DFT results

We ran DFT (r2SCAN) on B6 Ce1 Fe1 Mn1 (Pmmm) and found that its net magnetization is 0.01 μ_B/atom.
We ran r2SCAN+rVV10 on I3 O2 W2 (C2/m) (NSP calculation) and found that its E_f is -0.88 eV per atom.
We ran r2SCAN+rVV10 on Y2PtP2S (P21/m) and found that its net magnetization is 0.00 μ_B/atom.
We ran DFT (r2SCAN) on Ba2 Ir1 O9 Ta2 Tl1 (P-3m1) and found that its atomic volume is 13.3 Å3/atom.
We ran DFT (r2SCAN) on Al1 O4 Sb1 Sr1 (P21/c) and found that its ρ_calc is 5.03 g cm⁻³, its energy relative to competing phases is 120 meV per atom and its energy of cohesion is 5.31 eV per atom.
We ran revTPSS on YMg2Pt (Cmcm) and found that its atomic volume is 21.6 Å3/atom.
We ran hybrid DFT (HSE06) on Li5 P3 Si1 (P21/c) and found that its E_f is -0.70 eV per atom.
When Au1 C3 Ga2 Hf2 Mn4 (Cmcm) is calculated with DFT (r2SCAN), the net magnetization is 0.00 μ_B/atom.
We ran hybrid DFT (HSE06) on ZnGe2(NH3)2(CH3)2S4 (I212121) and found that its net magnetization is 0.00 μ_B/atom.
When Fe1 P1 Pd2 Zn1 (P4/nmm) is calculated with DFT (r2SCAN), the atomic volume is 14.0 Å3/atom.
We ran DFT (r2SCAN) on BaC2 (R-3m) and found that its net magnetization is 0.00 μ_B/atom.
We ran DFT (r2SCAN) on As2 Ge1 Sr5 (Pnma) and found that its E_f is -1.06 eV per atom.
When Se2 Te1 (P31) is calculated with r2SCAN+D4, the E_f is 0.00 eV per atom.
When Au2 Ba1 Nb1 S4 (P21) is calculated with DFT (r2SCAN), the maximum local magnetic moment is 0.08 μB, the μ_0M is 0.01 T, the spin polarization ratio at the Fermi energy (absolute value) is 40 % and the energy advantage of parallel spin alignment over the best alternative arrangement is 4 meV per magnetic atom.
We ran r2SCAN+U on Cu1 O6 V2 Zn1 (P-1) and found that its maximum local magnetic moment is 1.48 μB, its μ_0M is 0.00 T and its energy advantage of parallel spin alignment over the best alternative arrangement is -5 meV per magnetic atom.
We ran DFT (r2SCAN) on Au2 F3 Ta1 (Cm) and found that its E_f is -1.88 eV per atom.